Within r²SCAN, an extra Cs atom in organosilicate glass (SiCOH) with two methyl groups to three Si (charge +1, mean over cells' lowest sites) (remark: this method missed its lab check; the glass is a bond-switching model) is found to have a distance from Cs to its nearest atom of 3.01 Å.